yttrium scandium indium nitride (YSc₂InN₄) [Cmme, orthorhombic]; DFT (PBE) (remark: doubtful: it includes the strain energy of another functional's geometry); ΔHf: -1.25 eV/atom
rubidium mercury arsenide (RbHg₄As₃) [P4/mmm, tetragonal]; LAK (remark: doubtful: it includes the strain energy of another functional's geometry); ΔHf: 0.15 eV/atom
aluminum indium nitride (Al₃InN₄) [Amm2, orthorhombic], ordered Ima2 structure; SCAN (remark: doubtful: it includes the strain energy of another functional's geometry); ΔHf: -1.20 eV/atom
Sn₄SSe₇ [Pm, monoclinic]; PBE+D3(BJ); ΔHf: -0.23 eV/atom